{"formula": "gas-phase silylation MoH2(EtCp)2 + SiH4 → MoH(EtCp)2(SiH3) + H2", "xc": "ωB97X-D3(BJ)", "Δ_rS(298 K, 1 bar) [J/(mol K)]": -37.8, "ΔZPVE from reactants to products [kJ mol⁻¹]": -6.9}
{"formula": "HF-mediated Hf–O bond scission in the HfO₂ model cluster HfF₃-OHf(OH)₃ in water", "case": "1 M etchant, 3 more waters treated explicitly, bond from the metal to the incoming group forms first", "xc": "B3LYP-D4/C-PCM", "remark": "this method missed its lab check; the metal has fewer neighbors than in many solids, so may react far more easily than its film; the metal may hold too few waters; ωB97M-V's barriers on metals are below measured ones; forms with a further bridge, which can be much lower, were left out", "Gibbs free energy rise ΔG (25 °C, between the two barrier-defining points of ωB97M-V) [kJ mol⁻¹]": 58.7}
{"formula": "surface reaction Ni(CH₃N(CH₃)CH₂C(CH₃)O)(ads) → Ni(ads) + CH₃N(CH₃)CH₂C(CH₃)O(ads) on Ni₂Al₃(101̄1) (Al termination)", "xc": "r²SCAN+rVV10//rev-vdW-DF2", "remark": "this method puts whole depositions too far uphill", "ΔE_rxn (species adsorbed separately) [eV]": -0.16}
{"formula": "otherwise H-passivated Ge(001)-2×1 surface", "case": "reaction SbCl3(g) → SbCl2* + Cl* (dissociative adsorption) at the two atoms of one dimer (bare Ge and bare Ge), 2.56 nm² slab cell", "xc": "HSE06-D3(BJ)//r²SCAN+rVV10", "remark": "not checked against measurements", "binding energy before reaction (negative if bound) [eV]": -0.85, "reaction energy from separated reactants to product [eV]": -2.48}
{"formula": "planar-constrained hexagonal h-AlN with 8.33% of the cations replaced by Zn and 8.33% by Sn", "case": "relaxed lattice parameters and positions (zero stress), one Al₄₀Zn₄Sn₄N₄₈ SQS, no configurational averaging", "xc": "r²SCAN+rVV10", "effective coordination number of nitrogen": 4.4, "average bond length l_av of N [Å]": 1.961}
{"formula": "α-SnO", "case": "interstitial hydrogen, charge +1, C1 but nearly Cs symmetry, local vibrational mode: the 3rd highest of 3, a bend or wag of H across its bond to O", "xc": "HSE06 at r²SCAN's lattice", "remark": "the structure may be metastable in r2SCAN", "ω_harm [cm⁻¹]": 822}
{"formula": "clean Ta(110) single-crystal surface", "case": "ordered monolayer of the carboxylic acid C12H24O2 (R-COOH → RCOO* + ½ H2, R = undecyl), 4.35 molecules/nm², 1 per cell", "xc": "BEEF-vdW on rev-vdW-DF2 geometries", "remark": "this kind of calculation missed its lab check; such changes were mostly too negative; a carboxylate has bent over, and binds through its carbon too", "coating-induced work function change [eV]": -1.43}
{"formula": "freestanding (010)-oriented ZrO₂ thin film 6 cation layers thick, cut from the ferroelectric orthorhombic Pca2_1 phase", "case": "c-axis polarization, clean 2×1 cell, 2 substitutional La on Zr and 1 O vacancy per 54 Å² cell, dopants at mid-thickness", "xc": "r²SCAN+rVV10", "remark": "not checked against measurements; the doped film is only metastable", "site-averaged lanthanum effective coordination number": 7.55, "avg. bond length (La) [Å]": 2.428, "mean QTAIM charge of La [e]": 2.15, "min. La–La pair distance [Å]": 4.84, "closest La-to-O-vacancy distance [Å]": 2.13, "mean Δ(bond vector) far from dopants [Å]": 0.07}
{"formula": "4H-SiC (112̄0) surface with the remaining sites H-covered", "case": "reaction H(g) + SiH2Cl* → SiH2* + HCl(g) (abstraction by a radical) at a surface Si atom, with an H-terminated C neighbour, 1.07 nm² supercell", "xc": "r²SCAN+rVV10", "remark": "not checked against measurements; the reference surface relaxed to a lower form", "binding energy before reaction (negative if bound) [eV]": -0.03, "ΔE_rxn from the separated reactants to the separated products [eV]": 0.01}
{"formula": "amorphous In-Ga-Zn-O (In:Ga:Zn = 1:3:2)", "case": "Ga atom (bonded to 4 O at 1.79 to 1.88 Å), quenched structure 6, no defects", "xc": "DFT-r2SCAN", "remark": "such values missed their lab check; a learned potential made the glass", "⁷¹Ga C_Q [MHz]": 18.9, "EFG asymmetry parameter η": 0.63}
{"formula": "diffusion of the pair of substitutional Zr and a vacancy on Si sites along the (112)[1-10] symmetric tilt grain boundary in C11b WSi2", "xc": "DFT-PBEsol", "remark": "not checked against measurements", "E_m along [11̄0] [eV]": 4.26, "E_m along [111̄] [eV]": 5.00, "excess migration barrier over bulk for the easiest direction [eV]": 2.53, "migration barrier in the easiest direction minus the bulk's, plus the segregation energy [eV]": -0.62}
{"formula": "amorphous In-Ga-Zn-O (In:Ga:Zn = 3:1:2)", "case": "O atom (neighbours Ga at 1.95 Å (which has 5 O), Zn at 1.97 Å (4 O), In at 2.17 Å (6 O), In at 2.43 Å (6 O)), quenched structure 2, no defects, broadening of 1 eV, energy axis shifted so the ZnO peak matches experiment", "xc": "LAK with a full core hole on r²SCAN geometries", "remark": "not checked against measurements; a learned potential made the glass", "O K-edge σ_abs at peak 1 of 5 [Mb]": 0.83, "X-ray absorption cross-section σ at the 2nd of 5 O K-edge peaks [Mb]": 1.01, "oxygen K-edge X-ray absorption cross section at peak 3 of 5 [Mb]": 0.96, "cross section at the 4th of 5 maxima in the O K-edge XANES [Mb]": 0.63, "cross section at the 5th of 5 maxima in the O K-edge XANES [Mb]": 0.32}